r2SCAN+U run on K2FeGeO4 (Pca2_1, No. 29) finished: formation energy = -1.87 eV/atom
HSE06 with spin-orbit coupling run on ReTeSe (F-43m, No. 216) finished: excess of the least direct gap over the band gap by HSE06 with spin-orbit coupling = 0.42 eV, narrowing of HSE06's band gap by spin-orbit coupling = 0.23 eV
linear response in r2SCAN run on NdB2C (R-3m, No. 166) finished: electron-phonon coupling λ in r2SCAN = 0.61
phonons alone in r2SCAN, at 300 K run on Ti2NbB6 (P6/mmm, No. 191), spin-orbit: if heavy finished: phonon-limited resistivity at 300 K in r2SCAN, with any correction for spin-orbit coupling = 6.91 μΩ cm, mean free path of electrons at 300 K in r2SCAN, with any correction for spin-orbit coupling = 16.4 nm
DFT (r2SCAN) run on MgPt3O6 (Cmmm, No. 65) finished: formation energy = -1.13 eV/atom
DFT (r2SCAN) run on zinc-blende GaN (F-43m) finished: lattice thermal conductivity in its best direction at 300 K by the Boltzmann equation in r2SCAN = 224.11 W/(m K), rise in the lattice thermal conductivity in r2SCAN at 300 K with one isotope of each element = 44.2 %
r2SCAN+U run on AgPb2Zn2GaW2O12 (I41/acd), temperature: 300 finished: lattice thermal conductivity along c at 300 K by the Boltzmann equation in r2SCAN+U = 1.12 W/(m K)
hybrid DFT (HSE06) run on In5Ta5O4(CN2)F20 (P4mm, No. 99) finished: formation energy = -2.63 eV/atom
hybrid DFT (HSE06) run on Cs2ZnPb (Cmcm, No. 63) finished: formation energy = -0.16 eV/atom
Boltzmann equation in PET-MAD, on a structure that the potential relaxed and DFT didn't run on TiRuTe (F-43m, No. 216), temperature: 300 finished: share of the lattice thermal conductivity that is tunnelling between modes at 300 K by the Boltzmann equation in a learned potential = 0.00 %, share of the heat-carrying phonons' scattering that is by four-phonon collisions at 300 K by the Boltzmann equation in a learned potential = 6.0 %, free path beyond which half of the heat is carried at 300 K by the Boltzmann equation in a learned potential = 62.3 nm, lattice thermal conductivity along a at 300 K by the Boltzmann equation in a learned potential = 18.61 W/(m K), lattice thermal conductivity along b at 300 K by the Boltzmann equation in a learned potential = 18.61 W/(m K), lattice thermal conductivity along c at 300 K by the Boltzmann equation in a learned potential = 18.61 W/(m K)
G0W0 with spin-orbit coupling run on ZnIn2SnP4 (Pmn2_1, No. 31) finished: calculated band gap = 1.56 eV
DFT (r2SCAN) run on Ti5Si3C (P63/mcm) finished: resistivity at 300 K of a square wire 8 nm wide in r2SCAN = 44.9 μΩ cm